DFT results

Task: estimate the DFT-r2SCAN result for InB<sub>3</sub>Sb<sub>4</sub> (space group Cm).
Answer: formation energy 0.4 eV per atom